First-principles data

- single gas-phase pair of neutral Li and Ru atoms, lowest state found, referenced to the free atoms: scalar-relativistic ωB97M-V (remark: not checked against measurements) pair potential V(r) at r = 0.1 Å 8970.0 eV, pair potential V(r) at r = 0.125 Å 6181.1 eV, pair potential V(r) at r = 0.15 Å 4471.7 eV, pair potential V(r) at r = 0.2 Å 2618.1 eV, pair potential V(r) at r = 0.25 Å 1700.4 eV, pair potential V(r) at r = 0.3 Å 1158.3 eV
- single gas-phase pair of neutral Br and Pt atoms, lowest state found, referenced to the free atoms: scalar-relativistic LDA (remark: not checked against measurements) pair potential V(r) at r = 0.35 Å 9298.8 eV, pair potential V(r) at r = 0.4 Å 6394.4 eV, pair potential V(r) at r = 0.45 Å 4507.8 eV, pair potential V(r) at r = 0.5 Å 3206.9 eV, pair potential V(r) at r = 0.6 Å 1686.0 eV, pair potential V(r) at r = 0.7 Å 958.0 eV
- single gas-phase pair of neutral Sc and Ta atoms, lowest state found, referenced to the free atoms: scalar-relativistic r2SCAN (remark: not checked against measurements) pair potential V(r) at r = 0.7 Å 620.4 eV, pair potential V(r) at r = 0.8 Å 364.2 eV, pair potential V(r) at r = 0.9 Å 217.9 eV
- single gas-phase pair of neutral H and Ta atoms, lowest state found, referenced to the free atoms: scalar-relativistic Hartree-Fock (remark: not checked against measurements; lacks spin-orbit coupling, which matters here) pair potential V(r) at r = 0.45 Å 174.1 eV, pair potential V(r) at r = 0.5 Å 129.0 eV, pair potential V(r) at r = 0.6 Å 73.64 eV, pair potential V(r) at r = 0.7 Å 43.59 eV, pair potential V(r) at r = 0.8 Å 26.56 eV, pair potential V(r) at r = 0.9 Å 16.39 eV
- an isolated pair of neutral Si and Mo atoms, lowest electronic state found, relative to the separate atoms: scalar-relativistic Hartree-Fock (remark: not checked against measurements) pair potential V(r) at r = 1.8 Å 3.578 eV, pair potential V(r) at r = 2 Å 1.209 eV, pair potential V(r) at r = 2.2 Å 0.119 eV
- single gas-phase pair of neutral Sr and Xe atoms, lowest state found, referenced to the free atoms: scalar-relativistic PBE0 (remark: not checked against measurements) pair potential V(r) at r = 3.75 Å 0.126 eV, pair potential V(r) at r = 4 Å 0.068 eV, pair potential V(r) at r = 4.4 Å 0.017 eV
- an isolated pair of neutral Rb and Tc atoms, lowest electronic state found, relative to the separate atoms: scalar-relativistic PBE0 (remark: not checked against measurements) pair potential V(r) at r = 2.4 Å 0.296 eV, pair potential V(r) at r = 2.6 Å -0.242 eV, pair potential V(r) at r = 2.8 Å -0.591 eV
- single gas-phase pair of neutral Zr and Pb atoms, lowest state found, referenced to the free atoms: scalar-relativistic PBE0 (remark: not checked against measurements) pair potential V(r) at r = 0.8 Å 739.7 eV, pair potential V(r) at r = 0.9 Å 454.7 eV, pair potential V(r) at r = 1 Å 288.4 eV
- single gas-phase pair of neutral Ne and Sn atoms, lowest state found, referenced to the free atoms: scalar-relativistic ωB97M-V (remark: not checked against measurements) pair potential V(r) at r = 1.1 Å 55.80 eV, pair potential V(r) at r = 1.2 Å 35.00 eV, pair potential V(r) at r = 1.3 Å 22.14 eV, pair potential V(r) at r = 1.4 Å 14.17 eV, pair potential V(r) at r = 1.5 Å 9.184 eV, pair potential V(r) at r = 1.6 Å 6.028 eV
- single gas-phase pair of neutral Mo and Pt atoms, lowest state found, referenced to the free atoms: scalar-relativistic Hartree-Fock (remark: not checked against measurements; lacks spin-orbit coupling, which matters here) pair potential V(r) at r = 1.8 Å 6.810 eV, pair potential V(r) at r = 2 Å 2.956 eV, pair potential V(r) at r = 2.2 Å 1.073 eV
- single gas-phase pair of neutral F and Cr atoms, lowest state found, referenced to the free atoms: scalar-relativistic CCSD(T) (remark: not checked against measurements) pair potential V(r) at r = 0.45 Å 653.1 eV, pair potential V(r) at r = 0.5 Å 463.4 eV, pair potential V(r) at r = 0.6 Å 241.5 eV, pair potential V(r) at r = 0.7 Å 133.9 eV, pair potential V(r) at r = 0.8 Å 78.86 eV, pair potential V(r) at r = 0.9 Å 47.91 eV
- single gas-phase pair of neutral Rb and Ag atoms, lowest state found, referenced to the free atoms: scalar-relativistic PBE0 (remark: not checked against measurements) pair potential V(r) at r = 2.2 Å 0.653 eV, pair potential V(r) at r = 2.4 Å -0.397 eV, pair potential V(r) at r = 2.6 Å -0.962 eV
- single gas-phase pair of neutral Pd and I atoms, lowest state found, referenced to the free atoms: scalar-relativistic PBE0 (remark: not checked against measurements) pair potential V(r) at r = 0.35 Å 9088.7 eV, pair potential V(r) at r = 0.4 Å 6296.9 eV, pair potential V(r) at r = 0.45 Å 4564.1 eV, pair potential V(r) at r = 0.5 Å 3394.6 eV, pair potential V(r) at r = 0.6 Å 1929.1 eV, pair potential V(r) at r = 0.7 Å 1114.9 eV
- an isolated pair of neutral Al and K atoms, lowest electronic state found, relative to the separate atoms: scalar-relativistic ωB97M-V (remark: not checked against measurements) pair potential V(r) at r = 0.4 Å 1165.3 eV, pair potential V(r) at r = 0.45 Å 844.9 eV, pair potential V(r) at r = 0.5 Å 624.7 eV, pair potential V(r) at r = 0.6 Å 366.5 eV, pair potential V(r) at r = 0.7 Å 234.0 eV, pair potential V(r) at r = 0.8 Å 159.9 eV
- single gas-phase pair of neutral Ne and Sc atoms, lowest state found, referenced to the free atoms: scalar-relativistic r2SCAN (remark: not checked against measurements) pair potential V(r) at r = 1.5 Å 5.520 eV, pair potential V(r) at r = 1.6 Å 3.498 eV, pair potential V(r) at r = 1.8 Å 1.460 eV, pair potential V(r) at r = 2 Å 0.702 eV, pair potential V(r) at r = 2.2 Å 0.410 eV, pair potential V(r) at r = 2.4 Å 0.250 eV
- single gas-phase pair of neutral B and Cd atoms, lowest state found, referenced to the free atoms: scalar-relativistic CCSD(T) (remark: not checked against measurements) pair potential V(r) at r = 0.4 Å 947.6 eV, pair potential V(r) at r = 0.45 Å 696.4 eV, pair potential V(r) at r = 0.5 Å 526.4 eV, pair potential V(r) at r = 0.6 Å 308.3 eV, pair potential V(r) at r = 0.7 Å 179.0 eV, pair potential V(r) at r = 0.8 Å 106.4 eV